First-principles data

According to r²SCAN+rVV10, the band of the symmetric C-H stretch of CH3 bonded to N (4 modes per cell) at the reacting site after the step O-H* + HfCp(NMe2)3 → O-Hf(C5H5)(NMe2)2* + HNMe2 on hydroxylated (101) face of α-cristobalite SiO2 with 4.9 OH nm⁻² present as single silanols (slab model with a cell area of 1.6 nm²) (remark: not checked against measurements; the product may have lower forms) has an absolute IR intensity A per cell (E-field perpendicular to the surface) of 41 km/mol.
According to scalar-relativistic Hartree-Fock, an isolated pair of neutral Mg and K atoms (lowest electronic state found, relative to the separate atoms) (remark: not checked against measurements) has a potential energy of interaction with the atoms 0.4 Å apart of 1103.3 eV, a potential energy of interaction with the atoms 0.45 Å apart of 806.7 eV, a potential energy of interaction with the atoms 0.5 Å apart of 595.0 eV, a potential energy of interaction with the atoms 0.6 Å apart of 344.4 eV, a potential energy of interaction with the atoms 0.7 Å apart of 216.3 eV and a potential energy of interaction with the atoms 0.8 Å apart of 146.1 eV.
According to r²SCAN+rVV10, the reaction H(surface) + 1/2 F2(g) → F(surface) + 1/2 H2(g) on Si(111) with one H on every top Si atom after H→F exchange of 2.6 per nm² (in-plane supercell area: 1.15 nm2) (remark: this method missed its lab check on metals) has a cumulative average reaction energy up to this coverage, starting from zero of -3.83 eV.
According to RPBE//rev-vdW-DF2, the reaction Ti(NH3)Cp2* → TiCp2* + NH3* on N/Ti-terminated TiN(100) (remark: this method puts whole depositions too far uphill) has a reaction energy for separately adsorbed reactants and products of -0.31 eV.
At the r²SCAN-D4//PBE0-D3(BJ) level, the gas-phase reaction [ZnMe(NMe2)]2 → 2 ZnMe(NMe2) (remark: not checked against measurements) shows a 298 K dissociation enthalpy of 122.6 kJ mol⁻¹.
At the PBE0-D3(BJ)//ωB97X-D3(BJ) level, the gas-phase dissociative ionization e⁻ + n-C3F7OCF=CF2 → CF2CFOCF2CF2 + CF3⁺ + 2 e⁻ (parent molecule: perfluoro(propyl vinyl ether)) shows a thermodynamic threshold (T = 0 K) of 12.74 eV.
At the LDA on r²SCAN+rVV10 geometries level, an isolated slab of 7 cation layers cleaved from bulk rutile SnO2 (P42/mnm) along the (001) plane (clean surface) (remark: not checked against measurements) shows a surface energy per unit area (mean of both faces) of 2.27 J/m^2, an energy difference ΔE relative to the bulk tetragonal rutile (P42/mnm) phase of 910.8 meV per cation and a magnitude of the vacuum-level offset between the two faces of 0.01 eV.
At the r²SCAN+rVV10 level, Hf0.5Zr0.5O2:(Y,H) in the polar Pca2₁ phase, 3.12% cation-site Y and 1.56% anion-site H (σ = 0, Zr16Hf15YO63H SQS (one configuration), monodomain, direction 1 = longest axis, direction 3 = +P defined from the fluorite structure) (remark: not checked against measurements) shows a stiffness matrix element C11 of 386 GPa, a stiffness matrix element C22 of 397 GPa, a stiffness matrix element C33 of 386 GPa, a stiffness matrix element C23 of 130 GPa, a stiffness matrix element C13 of 115 GPa and a stiffness matrix element C12 of 151 GPa.
According to HSE06 on r²SCAN geometries, an H atom (neighbours Ga at 1.65 Å (which has 3 O), Ga at 1.88 Å (3 O); nearest O at 2.63 and 2.76 Å) at an O vacancy holding one H (charge 0; as H on metal; the missing O was bonded to 2 Ga and 1 Zn; nearest metals Ga at 1.7 Å, Ga at 2.0 Å, Zn at 2.2 Å, Ga at 3.3 Å and Ga at 3.3 Å) in amorphous oxide with a metal composition of In:Ga:Zn = 1:4:1 (remark: not checked against measurements; a learned potential made the glass; it may ionize in a larger cell; this form is never the stable one in HSE06) has a ¹H a_iso of 85 MHz, a principal ¹H hyperfine coupling constant of least magnitude of 71.0 MHz, a middle eigenvalue of the ¹H hyperfine matrix (ordered by magnitude) of 73.0 MHz and a strongest principal hyperfine coupling to the hydrogen-1 nucleus of 110 MHz.
At the HISS level, near-interfacial H_i defect in an a-Al2O3/a-InGa3Zn2O8 stack (1.9 Å from interface 1 in a-Al2O3, bonded to 1 O for q = +1 and to 1 Ga for q = -1, E_F at the VBM of a-InGa3Zn2O8, relative to H2 molecules) (remark: one site in one model; not checked against measurements) shows a formation energy, charge state +1 of -3.62 eV.
At the LAK + Landauer transport level, θ-CuAl2 (101)[010] STGB containing Mg substituted for Cu (boundary loaded with 4.34 solute atoms per nm²) (remark: the same calculation in r2SCAN missed its lab check on pure metals' clean boundaries; a lower structure of the clean boundary exists; the solute changed the boundary's structure; may not be converged) shows an impurity-induced excess boundary resistance (resistance × area) of 0.175 fΩ m², an area-normalized resistance of 0.852 fΩ m², a mean electron reflectance of 44.9 % and a Landauer conductance per unit area of 0.5272 ×10¹⁵ S/m².
At the optB88-vdW//rev-vdW-DF2 level, N(CH3)2-covered Si-terminated Mo5Si3(110) (periodic surface cell of 1.01 square nanometres) (remark: not checked against measurements) shows an adlayer energy of formation normalized per adsorbate, 1.0 adsorbates per nm², reference gases CH4, NH3 and H2 of 0.48 eV, an adlayer energy of formation normalized per adsorbate, 2.0 adsorbates per nm², reference gases CH4, NH3 and H2 of 0.69 eV, an adlayer energy of formation normalized per adsorbate, 3.0 adsorbates per nm², reference gases CH4, NH3 and H2 of 0.83 eV, an adlayer energy of formation normalized per adsorbate, 4.0 adsorbates per nm², reference gases CH4, NH3 and H2 of 0.91 eV, an adlayer energy of formation normalized per adsorbate, 5.0 adsorbates per nm², reference gases CH4, NH3 and H2 of 1.05 eV and an adlayer energy of formation normalized per adsorbate, 6.0 adsorbates per nm², reference gases CH4, NH3 and H2 of 1.44 eV.
At the r²SCAN with semicore states level, an O atom (bonded to 2 In and 1 Ga at 1.89 to 2.40 Å) in low-density a-InGaZnO4 model with ρ = 5.24 g·cm⁻³ (quenched structure 1, no defects) (remark: such values missed their lab check; a learned potential made the glass) shows a NQCC C_Q for ¹⁷O of -2.93 MHz.
At the r²SCAN-D4//ωB97X-D3(BJ) level, the gas-phase dissociative electron attachment e⁻ + InCl(NEt2) → In(NEt2)⁻ + Cl (remark: not checked against measurements) shows a thermodynamic threshold (T = 0 K) of 2.42 eV.
According to ωB97M(2)//PBE0-D3(BJ), the gas-phase reaction PCl2(NEt2) → PCl2 + NEt2 (remark: not checked against measurements) has a reaction enthalpy for bond cleavage at 298 K of 310.1 kJ mol⁻¹.
At the r²SCAN ΔSCF on r²SCAN+rVV10 geometries level, a Cl atom (bonded to Ir of the surface) of adsorbed atomic Cl on Ir(111), with a quarter layer of O in fcc hollows (2×2) (coverage 0.98 per nm²) (remark: not checked against measurements) shows a Cl 2p3/2 BE shift (after adding the work function of the surface without adsorbates, reference: Cl attached to H in HCl vapor) of -4.86 eV, a ΔBE_initial(Cl 2p3/2) vs. Cl bonded to H in HCl(g), with Φ of the adsorbate-free surface added of -0.42 eV and a final-state term of ΔBE(Cl 2p3/2) vs. Cl bonded to H in gas-phase HCl, after adding the work function Φ of the adsorbate-free surface of -4.44 eV.